crystal & space group & case & theory & remark & result & experiment \\
\hline
TiNiSi4 & P2/c & at 10 GPa & SCAN & - & electronic DOS in a window of about ±0.4 eV centered on the Fermi energy 0.315 states/eV per atom & - \\
ordered Ba0.5Sr0.5Au5 & #191 & - & DFT-LDA & - & electronic DOS in a window of about ±0.4 eV centered on the Fermi energy 0.370 states/eV per atom & - \\
Nb2TiWO8 & #8 & - & DFT (PBEsol) & - & electronic DOS in a window of about ±0.4 eV centered on the Fermi energy 0.325 states/eV per atom & - \\
ZrNb3O8 & Pmm2 & - & DFT (PBE) & doubtful: a missing or small moment may come from starting with too little spin, or none & electronic DOS in a window of about ±0.4 eV centered on the Fermi energy 0.276 states/eV per atom & - \\
MnAu & #221 & -0.5% uniaxial strain along [001] & DFT (PBE) & - & electronic DOS in a window of about ±0.4 eV centered on the Fermi energy 0.582 states/eV per atom; largest local magnetic moment (spin contribution) 3.923 Bohr magnetons; strain energy 0.018 meV/atom; uniaxial stress (tension positive) -0.090 GPa & unstrained MnAu (CsCl type, tetragonally distorted at room temperature, P4/mmm): ordered moment 4.6 μB (for Mn, extrapolated to 0 K) \\
BaAgFeAs2 & F222 & - & DFT (PBEsol) & - & electronic DOS in a window of about ±0.4 eV centered on the Fermi energy 0.445 states/eV per atom; largest local magnetic moment (spin contribution) 2.803 Bohr magnetons & - \\
TiSn3S4Te4 & C2/m & +5.4% shear strain between [100] and [010] & DFT (r2SCAN) & - & electronic DOS in a window of about ±0.4 eV centered on the Fermi energy 0.348 states/eV per atom; strain energy 6.111 meV/atom; shear component of the stress tensor 1.287 GPa & - \\
HfTa2NbN4 & #187 & P-6m2 order with 20% unlike pairs & DFT (r2SCAN) & - & electronic DOS in a window of about ±0.4 eV centered on the Fermi energy 0.236 states/eV per atom & - \\
Cu5ZnO6 & Amm2 & - & DFT (PBEsol) & - & electronic DOS in a window of about ±0.4 eV centered on the Fermi energy 0.546 states/eV per atom & - \\
ZrTi5N6 & C2/m & +2% biaxial strain in the (001) plane, other dimensions held & LAK & - & electronic DOS in a window of about ±0.4 eV centered on the Fermi energy 0.434 states/eV per atom & - \\
MnZn3 & P4/mmm & - & DFT-LDA & - & electronic DOS in a window of about ±0.4 eV centered on the Fermi energy 0.395 states/eV per atom; largest local magnetic moment (spin contribution) 2.892 Bohr magnetons & MnZn3 (α): ordered moment 2.5 μB (for Mn, neutron diffraction) \\
Pb3SiS8 & #166 & +1.6% biaxial strain in the (0001) plane, other dimensions held & DFT (PBEsol) & - & electronic DOS in a window of about ±0.4 eV centered on the Fermi energy 0.314 states/eV per atom & - \\